## Al2 Ca5 Sb6 (Pbam, orthorhombic)
r2SCAN+rVV10 results
electron effective mass m*: 0.38 m_e

## Al4 Ga1 La2 Zn3 (P-4m2, tetragonal)
r²SCAN results
La 5d contribution to N(E_F) in states per eV per La atom: 0.38
La 4f contribution to N(E_F) in states per eV per La atom: 0.096
Zn 3d contribution to N(E_F) in states per eV per Zn atom: 0.009
Ga 4s contribution to N(E_F) in states per eV per Ga atom: 0.049
Ga 4p contribution to N(E_F) in states per eV per Ga atom: 0.15
Al 3p contribution to N(E_F) in states per eV per Al atom: 0.20

## Co1 Mo1 Rh2 (Cmcm, orthorhombic)
r²SCAN results
slope of ln(magnetic moment) vs. ln(volume): 1.54
bulk modulus B: 258 GPa

## C8H18N2NiS2 (Pc)
r2SCAN+rVV10 results
E_form: -0.14 eV/atom

## Al3 Ba5 Ga2 Sn1 (P-6m2, hexagonal)
r²SCAN results
stiffness matrix element C11: 64.1 GPa
stiffness matrix element C12: 18.1 GPa
stiffness matrix element C13: 18.6 GPa
stiffness matrix element C33: 66.0 GPa
stiffness matrix element C44: 21.8 GPa

## Ba1 Ce1 K2 S4 (Imma, orthorhombic)
r2SCAN+rVV10 results
barium electric field gradient (V_zz): -10.2 ×10²¹ V/m²
Ba quadrupolar asymmetry parameter η_Q: 0.76
absolute value of the nuclear quadrupole coupling constant of barium: 58.2 MHz
highest-frequency Ba NQR line: 31.8 MHz
cerium electric field gradient (V_zz): 10.4 ×10²¹ V/m²
Ce quadrupolar asymmetry parameter η_Q: 0.93

## Ag4 Cu3 F12 Rb1 (Im-3, cubic)
r2SCAN+U results
magnetic polarization J: 0.16 T
spin polarization ratio at the Fermi level: -97 %

## BaCaNi2Si2 (P4mm)
r2SCAN+rVV10 results
remark: metallic, and in good metals electrons carry most of the heat
electronic thermal conductivity at 300 K from the Wiedemann–Franz law (PBEsol): 22 W m⁻¹ K⁻¹
bulk/shear modulus ratio: 1.37
longitudinal sound velocity: 3.78 km/s
transverse sound velocity: 2.30 km/s
mean sound speed: 2.54 km/s
θ_Debye: 267 K
minimum lattice thermal conductivity: 0.58 W m⁻¹ K⁻¹

## TiNi3Zn2 (P4/mmm)
r²SCAN results
shear modulus: 61.1 GPa
E-modulus: 164 GPa
Poisson's ratio: 0.34
ρ: 8.11 g/cm^3
bulk modulus B: 169 GPa
universal anisotropy factor A_U: 2.3

## Cr1 Fe7 (I4/mmm, tetragonal)
r²SCAN results
bulk modulus B_0: 153 GPa

## Cr1 S3 Th1 (Pnma, orthorhombic)
r²SCAN results
absolute value of the nuclear quadrupole coupling constant of thorium: 1656 MHz
highest-frequency Th NQR line: 474 MHz

## Au4 In6 Sr1 (I-42m, tetragonal)
r²SCAN results
(ρλ)_max (worst transport axis): 26.5 ×10⁻¹⁶ Ω m²

## Cr5 O12 (Pbcn, orthorhombic)
r2SCAN+U results
E_form: -1.82 eV/atom
experiment: formation enthalpy = -2888.9 kJ/mol (298 K)

## Ga1 N1 Sc1 Y2 (P4/mmm, tetragonal)
r²SCAN results
daylight transmittance of a 10 nm film: 22 %
spectral width of the hyperbolic regime: 0.00 eV
mean imaginary part of the interband dielectric function from 800 to 2500 nm: 7.8

## Br12 Fe1 La7 (R-3, rhombohedral)
r2SCAN+rVV10 results
electron effective mass for density of states calculations: 4.0 m_e
effective density of states in the conduction band at 300 K: 2e+20 cm^-3
energy of the next same-spin conduction band above the lowest conduction band: 0.03 eV
valence-band hole effective mass: 6.8 m_e
hole density-of-states effective mass: 7.4 m_e
hole effective density of states (Nv) at 300 K: 5e+20 cm^-3

## Mg1 Rh2 Sn4 (R-3m, rhombohedral)
r²SCAN results
(ρλ)_max (worst transport axis): 36.9 ×10⁻¹⁶ Ω m²